DFT results

B3LYP-D4/C-PCM with 12 explicit outer waters gives aqueous [NbCl5(H2O)] (octahedral, singlet) a mean distance from niobium to the coordinated chlorine atoms of 2.367 Å, an average niobium–water bond length of 2.048 Å, a number of hydrogen bonds donated to outer-sphere water molecules of 2 and a H-bond count with outer waters (solute as acceptor) of 1.